{"formula": "W4PtC3", "sg": "P-6m2", "xc": "DFT (r2SCAN)", "modulus of rigidity [GPa]": 224, "Young's modulus [GPa]": 558}
{"formula": "monoclinic Na2Si7As6", "sg": "P21/m", "xc": "r2SCAN+rVV10", "modulus of rigidity [GPa]": 21, "Young's modulus [GPa]": 53}
{"formula": "tetragonal MgScTi2CN3", "sg": "P4/mmm", "xc": "DFT (r2SCAN)", "modulus of rigidity [GPa]": 185, "Young's modulus [GPa]": 439}
{"formula": "CaAlO(BO3)", "sg": "Ccc2", "xc": "DFT (r2SCAN)", "modulus of rigidity [GPa]": 30, "Young's modulus [GPa]": 81}
{"formula": "CaTa2O6", "sg": "Pmc21", "xc": "DFT (r2SCAN)", "modulus of rigidity [GPa]": 81, "Young's modulus [GPa]": 202}
{"formula": "cubic PtTlPb", "sg": "F-43m", "xc": "DFT (r2SCAN)", "modulus of rigidity [GPa]": 22, "Young's modulus [GPa]": 60}
{"formula": "orthorhombic Sc2BO", "sg": "Cmcm", "xc": "DFT (r2SCAN)", "modulus of rigidity [GPa]": 115, "Young's modulus [GPa]": 277}
{"formula": "Nb2Co21C6", "sg": "Fm-3m", "xc": "DFT-PBEsol", "modulus of rigidity [GPa]": 123, "Young's modulus [GPa]": 326}
{"formula": "tetragonal LiIn4Al3As6Te2", "sg": "P-4", "xc": "r2SCAN+rVV10", "modulus of rigidity [GPa]": 24, "Young's modulus [GPa]": 63}
{"formula": "trigonal CsHgCl3", "sg": "P32", "xc": "r2SCAN+rVV10", "modulus of rigidity [GPa]": 8, "Young's modulus [GPa]": 21}
{"formula": "Th5Be4Ga2Ge2Si3", "sg": "P-6m2", "xc": "DFT (r2SCAN)", "modulus of rigidity [GPa]": 73, "Young's modulus [GPa]": 177}
{"formula": "Nb5Ga2C4", "sg": "P63/mmc", "xc": "DFT-PBEsol", "modulus of rigidity [GPa]": 117, "Young's modulus [GPa]": 296}
{"formula": "monoclinic Rb3GdSc2O6", "sg": "C2/m", "xc": "DFT (r2SCAN)", "modulus of rigidity [GPa]": 57, "Young's modulus [GPa]": 143}
{"formula": "Pd2GaGe", "sg": "P21", "xc": "DFT (r2SCAN)", "modulus of rigidity [GPa]": 45, "Young's modulus [GPa]": 122}
{"formula": "triclinic CdZn3In2Al2As4S4", "sg": "P1", "xc": "DFT (r2SCAN)", "modulus of rigidity [GPa]": 32, "Young's modulus [GPa]": 82}
{"formula": "trigonal CsSi21As3", "sg": "P-31m", "xc": "DFT (r2SCAN)", "modulus of rigidity [GPa]": 33, "Young's modulus [GPa]": 85}
{"formula": "triclinic SrBi2B4O10", "sg": "P-1", "xc": "DFT (r2SCAN)", "modulus of rigidity [GPa]": 34, "Young's modulus [GPa]": 86}
{"formula": "tetragonal Ca8W7TeO32", "sg": "P-4", "xc": "DFT (r2SCAN)", "modulus of rigidity [GPa]": 38, "Young's modulus [GPa]": 100}
{"formula": "CsPaO3", "sg": "Fd-3m", "xc": "DFT (r2SCAN)", "modulus of rigidity [GPa]": 48, "Young's modulus [GPa]": 124}
{"formula": "tetragonal PtCuZn2", "sg": "I4/mmm", "xc": "r2SCAN+rVV10", "modulus of rigidity [GPa]": 49, "Young's modulus [GPa]": 135}
{"formula": "triclinic Sr8ScV3O16", "sg": "P-1", "xc": "r2SCAN+U", "modulus of rigidity [GPa]": 77, "Young's modulus [GPa]": 194}
{"formula": "tetragonal Ti8AlSi3", "sg": "P422", "xc": "DFT (r2SCAN)", "modulus of rigidity [GPa]": 94, "Young's modulus [GPa]": 230}
{"formula": "cubic RhPtP", "sg": "F-43m", "xc": "DFT (r2SCAN)", "modulus of rigidity [GPa]": 44, "Young's modulus [GPa]": 123}
{"formula": "SrLaFeMoO6", "sg": "P21", "xc": "DFT (r2SCAN)", "modulus of rigidity [GPa]": 67, "Young's modulus [GPa]": 177}
{"formula": "orthorhombic Ac3Cu4Si4", "sg": "Immm", "xc": "DFT (r2SCAN)", "modulus of rigidity [GPa]": 52, "Young's modulus [GPa]": 129}
{"formula": "orthorhombic Ni12GaB5", "sg": "Immm", "xc": "DFT (r2SCAN)", "modulus of rigidity [GPa]": 99, "Young's modulus [GPa]": 260}
{"formula": "MnCoPdSn", "sg": "F-43m", "xc": "DFT (r2SCAN)", "modulus of rigidity [GPa]": 58, "Young's modulus [GPa]": 154}
{"formula": "Ag3SbS3", "sg": "P212121", "xc": "DFT (r2SCAN)", "modulus of rigidity [GPa]": 8, "Young's modulus [GPa]": 21}
{"formula": "rhombohedral LaNd2O4", "sg": "R-3m", "xc": "DFT (r2SCAN)", "modulus of rigidity [GPa]": 50, "Young's modulus [GPa]": 134}
{"formula": "monoclinic CaSb2O4", "sg": "C2/m", "xc": "DFT (r2SCAN)", "modulus of rigidity [GPa]": 16, "Young's modulus [GPa]": 39}
{"formula": "triclinic GdIn3Ga8ClF35", "sg": "P1", "xc": "DFT (r2SCAN)", "modulus of rigidity [GPa]": 32, "Young's modulus [GPa]": 70}
{"formula": "hexagonal Ba3La2Bi3", "sg": "P63/mcm", "xc": "r2SCAN+rVV10", "modulus of rigidity [GPa]": 20, "Young's modulus [GPa]": 51}